{"compound": "ordered Ga₀.₅Al₀.₅N", "space_group": "P3m1, no. 156", "system": "Mn dopant on an Al site (site 2 of 3), 1/12 substitution", "method": "PBEsol", "ΔE_sub [eV]": 3.69}
{"compound": "orthorhombic molybdenum digermanide", "system": "(001)-oriented surface, film 4.3 angstroms in thickness", "method": "PBEsol", "surface energy [J m-2]": 2.37}
{"compound": "Zn₆SeS₂Te₃", "space_group": "P31m, no. 157", "system": "Al dopant on a Zn site (next to 2 S, 1 Se and 1 Te), 1/18 substitution", "method": "PBEsol", "calculated max. energy gap near EF [eV]": 0.272, "calculated energy gap between occupied and unoccupied states [eV]": 0.000}
{"compound": "In₂AlSb₃", "space_group": "I4̄m2, no. 119", "system": "Co dopant on an Al site, 1/5 substitution", "method": "PBE", "unit cell dimension a [Å]": 4.576, "c [Å]": 19.30, "average nearest-neighbor distance at the 4-coordinate dopant site [Å]": 2.547, "atomic volume change ΔΩ/Ω0 [%]": -1.997}